PBE0-D3(BJ)//ωB97X-D3(BJ) gives the gas-phase dissociative ionization e⁻ + iPr → CH3CH⁺ (rearranged) + CH3 + 2 e⁻ (parent molecule: isopropyl radical) (remark: not checked against measurements) a minimum energy thermochemically required for the reaction at 0 K of 11.56 eV.

ωB97M-V//ωB97X-D3(BJ) gives dissociative electron ionisation of isolated Co(CO)2(NO)(OH2) (products: Co(CO)(NO)(OH2), CO⁺, 2 e⁻) (remark: not checked against measurements; spin-contaminated) a minimum energy thermochemically required for the reaction at 0 K of 15.22 eV.

PBE0-D3(BJ)//ωB97X-D3(BJ) predicts that CF⁻ formation from C3F3 by gas-phase DEA with loss of neutral CF2C (parent molecule: trifluoropropargyl radical) (remark: not checked against measurements) has a minimum energy thermochemically required for the reaction at 0 K of 5.18 eV.

B2GP-PLYP-D3(BJ)//ωB97X-D3(BJ) gives the gas-phase dissociative electron attachment e⁻ + W(tBu)F5 → W(tBu)F4⁻ + F (remark: not checked against measurements) a minimum energy thermochemically required for the reaction at 0 K of 2.36 eV.